DFT results

Crystal; Space group; Case; Method; Remark; Result; observed
2H-BaNiO3; P63/mmc; -; GGA-PBEsol; doubtful; "orientationally averaged electronic relative permittivity εr,∞ 6.325; long-wavelength refractive index n∞ averaged over polarisation directions 2.515"; -
In2AlP2As; I-4m2; -; GGA-PBEsol; doubtful; "orientationally averaged electronic relative permittivity εr,∞ 11.42; lattice thermal conductivity at room temperature, averaged over x, y and z 18.72 W m-1 K-1; phonon thermal conductivity perpendicular to the c-axis at room temperature 21.68 W m-1 K-1; average lattice thermal conductivity of the isotopically pure crystal at room temperature 18.75 W m-1 K-1; long-wavelength refractive index n∞ averaged over polarisation directions 3.379"; -
BaSnWO6; P312; -; DFT-LDA; -; "orientationally averaged electronic relative permittivity εr,∞ 4.097; long-wavelength refractive index n∞ averaged over polarisation directions 2.024; double refraction (ne − no) -0.271"; -
ordered Mg0.5Cd0.5S0.25Se0.75; P3m1; -; r2SCAN+D4; -; "orientationally averaged electronic relative permittivity εr,∞ 5.000; long-wavelength refractive index n∞ averaged over polarisation directions 2.236"; -
ordered Cd0.25Zn0.75Se; Pm; -; GGA-PBEsol; doubtful; "orientationally averaged electronic relative permittivity εr,∞ 7.432; long-wavelength refractive index n∞ averaged over polarisation directions 2.726"; -
Mg2AlIn3Se8; R-3m; -; r2SCAN+D3(BJ); -; "orientationally averaged electronic relative permittivity εr,∞ 6.708; long-wavelength refractive index n∞ averaged over polarisation directions 2.590"; -
perovskite potassium tantalum oxide; -; -; HLE16; -; "orientationally averaged electronic relative permittivity εr,∞ 5.522; long-wavelength refractive index n∞ averaged over polarisation directions 2.350; double refraction (ne − no) 0.000"; electronic permittivity 4.592, refractive index 2.216 (single crystal)
AcInTe2; P21/m; -; r²SCAN; -; "orientationally averaged electronic relative permittivity εr,∞ 11.69; long-wavelength refractive index n∞ averaged over polarisation directions 3.419"; -
K2SrSnS4; I-42m; -4.5% biaxial strain in the (001) plane, other dimensions held; HLE16; -; "orientationally averaged electronic relative permittivity εr,∞ 3.915; long-wavelength refractive index n∞ averaged over polarisation directions 1.979; double refraction (ne − no) 0.091"; -
LiN3; I4/mcm; -; GGA-PBEsol; -; "orientationally averaged electronic relative permittivity εr,∞ 3.432; long-wavelength refractive index n∞ averaged over polarisation directions 1.852; double refraction (ne − no) -0.415"; -
AsP3; R3; -; DFT-LDA; doubtful; "orientationally averaged electronic relative permittivity εr,∞ 17.03; long-wavelength refractive index n∞ averaged over polarisation directions 4.126"; -
NbCoGe; F-43m; -; r²SCAN; -; "orientationally averaged electronic relative permittivity εr,∞ 20.46; long-wavelength refractive index n∞ averaged over polarisation directions 4.523; double refraction (ne − no) 0.000"; -